{"formula": "(001) monoclinic Al6Ni2Co3Rh surface", "sg": "C2/m", "case": "d_slab = 12.2 Å", "xc": "DFT (r2SCAN)", "remark": "doubtful", "work function [eV]": 4.8}
{"formula": "TaSn2", "sg": "I4/mcm", "case": "neutral Ta vacancy, 24-atom cell", "xc": "DFT-PBEsol", "density of states within about 0.4 eV of the Fermi energy [states/eV per atom]": 0.639}
{"formula": "orthorhombic CuAsSe", "sg": "Pnma", "case": "neutral Cu_i center, supercell of 24 atoms", "xc": "DFT (r2SCAN)", "maximum host-atom displacement [Å]": 0.111}
{"formula": "(010) orthorhombic AlGaAsSb surface", "sg": "Pmm2", "case": "d_slab = 18.8 Å", "xc": "rVV10", "IP [eV]": 4.8}
{"formula": "tetragonal VSbRh6", "sg": "P4/mmm", "xc": "DFT-PBEsol", "density of states within about 0.4 eV of the Fermi energy [states/eV per atom]": 0.736, "alloy formation enthalpy from the Pm-3m parent compounds VRh3 and SbRh3 [meV/atom]": 1.788}
{"formula": "monoclinic Al5NiCuRu3", "sg": "Pm", "xc": "r²SCAN+rVV10", "remark": "doubtful: it includes the strain energy of another functional's geometry", "enthalpy of formation [eV per atom]": -0.7}
{"formula": "cubic CoFeVTi", "sg": "F-43m", "case": "Sc_Ti center, 1 out of 8", "xc": "DFT-PBEsol", "density of states within about 0.4 eV of the Fermi energy [states/eV per atom]": 1.073, "DOS spin polarization near EF [%]": 36.33, "total magnetization of the cell [Bohr magnetons]": 12.99, "max. atomic spin moment ms [Bohr magnetons]": 1.022}
{"formula": "(001) monoclinic AlGaIrCa surface", "sg": "C2/m", "case": "d_slab = 14.2 Å", "xc": "vdW-DF-cx", "density of states within about 0.2 eV of the Fermi energy [states/eV per atom]": 0.453}
{"formula": "orthorhombic GaAl11Pt16Ca8Si4", "sg": "Imm2", "xc": "DFT (r2SCAN)", "density of states within about 0.4 eV of the Fermi energy [states/eV per atom]": 0.447}
{"formula": "(110) monoclinic Bi2Mg2Sr surface", "sg": "C2/m", "case": "d_slab = 9.0 Å", "xc": "hybrid DFT (HSE06)", "conduction band minimum below the vacuum level [eV]": 3.4}
{"formula": "TaTi5In2", "sg": "I4/mmm", "xc": "DFT-PBEsol", "calculated energy gap [eV]": 0.0}
{"formula": "trigonal MoNb5C3N3", "sg": "P3m1", "xc": "DFT-PBEsol", "density of states within about 0.4 eV of the Fermi energy [states/eV per atom]": 0.376}
{"formula": "(110) half-Heusler RuVSb surface", "case": "d_slab = 6.3 Å", "xc": "hybrid DFT (HSE06)", "remark": "doubtful: it includes the strain energy of another functional's geometry", "surface energy [J/m^2]": 1.9}
{"formula": "(100) tetragonal Zn2MgSe3 surface", "sg": "I-4m2", "case": "d_slab = 8.1 Å", "xc": "PBEsol+D3", "calculated minimum direct band gap [eV]": 2.300}
{"formula": "(110) tetragonal CrTi2Zr2N5 surface", "sg": "I4mm", "case": "d_slab = 8.7 Å", "xc": "DFT-PBEsol", "remark": "not the ground state", "surface energy [J/m^2]": 1.3}
{"formula": "trigonal GaIn2P2As", "sg": "P-3m1", "case": "Se_As center, 1 out of 4", "xc": "PBEsol+D3(BJ)", "density of states within about 0.4 eV of the Fermi energy [states/eV per atom]": 0.438}
{"formula": "Mg2PbSiP4", "sg": "I-4", "xc": "hybrid DFT (HSE06)", "calculated energy gap [eV]": 1.6}
{"formula": "ZnSnPAs", "sg": "I212121", "case": "Ge substituting for As, 1 in 8", "xc": "hybrid DFT (HSE06)", "calculated E_gap (HOMO-LUMO) [eV]": 0.000}
{"formula": "Ti2AlC MAX phase", "sg": "P63/mmc", "xc": "AM05", "density of states within about 0.4 eV of the Fermi energy [states/eV per atom]": 0.391}
{"formula": "YbPdPb", "sg": "P-62m", "case": "Au substituting for Pd (next to 3 Pb and 6 Yb), 5.56% Au", "xc": "hybrid DFT (HSE06)", "density of states within about 0.4 eV of the Fermi energy [states/eV per atom]": 0.419}
{"formula": "NbWIrO9", "sg": "P3", "xc": "MS-B86bl", "density of states within about 0.4 eV of the Fermi energy [states/eV per atom]": 0.331}
{"formula": "trigonal Bi2In2Au3AgSn2", "sg": "P3m1", "xc": "hybrid DFT (HSE06)", "remark": "doubtful: it includes the strain energy of another functional's geometry", "alloy formation enthalpy from the P3m1 parent compounds SnAu2InBi and SnAg2InBi [meV/atom]": 6.253}
{"formula": "(010) orthorhombic Ga3In2PAs4 surface", "sg": "Imm2", "case": "d_slab = 10.2 Å", "xc": "DFT (r2SCAN)", "IP [eV]": 5.2}
{"formula": "orthorhombic Cd3Ir4Si", "sg": "Fmmm", "xc": "DFT (r2SCAN)", "density of states within about 0.4 eV of the Fermi energy [states/eV per atom]": 0.392}